When V5Pd7 (space group C2/m) is calculated with DFT-PBEsol, the formation energy per atom is -0.24 eV per atom. When a slab cut parallel to the (10-10) plane of Hf6CuTe2 (about 13 Å thick, orientation given in the ordered crystal's axes, with zirconium in place of the outermost hafnium) is calculated with HISS, the largest single-site spin moment (m_max) is 0.745 μB.